PbCs₂Cl₂At₂ (space group I4/mmm), under 3 GPa pressure | HSE | lowest ω_opt(Γ) (< 0 if imaginary) 22.06 cm-1